DFT results

Calculations on the (1 0 0) face of tetragonal Zr2Au (I4/mmm, no. 139) (9.9 Å thick film) with LDA (remark: doubtful: it includes the strain energy of another functional's geometry) yield a surface energy σ of 2.06 J m⁻².

With PBEsol, we obtain for monoclinic Pd2Au3Sb2Si3 (P2/m, no. 10) a N(E) within ~0.4 eV of EF of 0.353 states/eV per atom.